Task: estimate the r²SCAN+SOC result for PtSe4 (space group P21/c) (remark: The undoped crystal's own electrons and holes change the coefficient by 10 μV/K or more up to 10²¹ per cm³ at 300 K, up to 10²¹ at 600 K and up to 10²¹ at 900 K, and the second set's often at heavier doping and lower temperature too. Those values, of which some even have their sign reversed, hang on the overlap, and on giving electrons and holes the same relaxation time. r2SCAN can close a real gap. HSE06 gives these bands no gap).
Answer: intrinsic carrier concentration at 300 K 4.4e+20 cm^-3, intrinsic carrier concentration at 600 K 5.3e+20 cm^-3 and intrinsic carrier concentration at 900 K 6.8e+20 cm^-3

Q: What does r²SCAN+SOC give for Sr4ZrN4 (space group P-1, triclinic) (remark: The undoped crystal's own electrons and holes change the coefficient by 10 μV/K or more up to 10¹⁸ per cm³ at 900 K, and the second set's often at heavier doping and lower temperature too. Those values hang on the gap, and on giving electrons and holes the same relaxation time. r2SCAN usually makes a gap too narrow. HSE06 gives these bands a gap of 1.76 eV)?
A: The intrinsic carrier concentration at 900 K is 5.6e+16 cm^-3.

Q: What does HSE06+SOC give for OsPS (space group P21/c, monoclinic)?
A: The intrinsic carrier concentration at 900 K is 2.4e+16 cm^-3.

Task: estimate the r²SCAN+SOC result for MgHg4S5 (space group I-4m2, tetragonal) (remark: The undoped crystal's own electrons and holes change the coefficient by 10 μV/K or more up to 10¹⁹ per cm³ at 600 K and up to 10¹⁹ at 900 K, and the second set's often at heavier doping and lower temperature too. Those values, of which some even have their sign reversed, hang on the gap, and on giving electrons and holes the same relaxation time. r2SCAN usually makes a gap too narrow. HSE06 gives these bands a gap of 0.94 eV).
Answer: intrinsic carrier concentration at 300 K 3.8e+15 cm^-3, intrinsic carrier concentration at 600 K 4.4e+17 cm^-3 and intrinsic carrier concentration at 900 K 2.9e+18 cm^-3